First-principles data

rhombohedral NiBi2PbO6 [R3, No. 146]; r2SCAN+U; electron effective mass m* 2.60 mₑ
orthorhombic Fe3Y2 [Cmce, No. 64]; r²SCAN; total magnetic moment per atom 0.0 Bohr magnetons per atom
orthorhombic AuCu5Y6 [Cmmm, No. 65]; r²SCAN; Y 4d electron count per atom (filled states) 2.2; barycentre of the filled part of the Y 4d band referenced to the Fermi energy -2.03 eV; Cu 3d electron count per atom (filled states) 9.7; barycentre of the filled part of the Cu 3d band referenced to the Fermi energy -3.11 eV; Au 5d electron count per atom (filled states) 9.5; barycentre of the filled part of the Au 5d band referenced to the Fermi energy -5.31 eV
triclinic C19H17Cl2PPd [P-1, No. 2]; r2SCAN+rVV10; hole eff. mass (2° from [110]) 25 mₑ
Ca4Sb2Te [I-42d]; r2SCAN+rVV10; E_above_hull 0.0 meV atom⁻¹; atomisation energy per atom 3.86 eV per atom; ρ_calc 4.20 g cm⁻³; formation energy with SOC -1.439 eV per atom
monoclinic YEr2K3Se6 [C2/m, No. 12]; r2SCAN+rVV10; formation energy per atom -2.1 eV per atom
rhombohedral Pu3ThRb4Se8 [R-3m, No. 166]; r2SCAN+rVV10; nearest-neighbour bond length d(Th–Se) 2.93 Å; nearest-neighbour bond length d(Pu–Se) 2.96 Å; nearest-neighbour bond length d(Rb–Se) 3.42 Å
orthorhombic Sr3SiO [Pnma, No. 62]; r2SCAN+rVV10 shifted to the HSE06 gap; refractive index at 589 nm for light polarized along a 3.44; refractive index at 589 nm for light polarized along b 3.48; refractive index at 589 nm for light polarized along c 3.51
monoclinic La2BaO4 [C2/c, No. 15]; r2SCAN shifted to the HSE06 gap; direct absorption onset at α = 1 μm⁻¹ 5.42 eV; theoretical onset energy in excess of the band gap E_g 0.66 eV; direct absorption onset at α = 10 μm⁻¹ 5.85 eV; α at 589 nm (direct transitions only) 0.00 per μm; ideal solar conversion efficiency of a 0.5 micron thick PV cell without phonon-assisted absorption 0.0 %
NiAuZn [P21/m]; r²SCAN; average imaginary part of the interband relative permittivity (800–2500 nm) 33
tetragonal Sn2Pd9Nb [P4/mmm, No. 123]; r²SCAN; modulus of rigidity 68.8 GPa; Young's modulus (Y) 183 GPa; Poisson's ratio (μ) 0.33; ρ_calc 11.3 g cm⁻³; hydrostatic bulk modulus 178 GPa; universal anisotropy index A^U 0.21
tetragonal Be2GeSiP4 [I-4, No. 82]; r²SCAN; Pugh's ductility index (B/G) 1.30; P-wave velocity V_P 8.10 km s⁻¹; shear-wave speed c_s 4.99 km s⁻¹; average sound velocity 5.51 km s⁻¹; T_Debye 637 K; glass limit of κ_lat 1.5 W/mK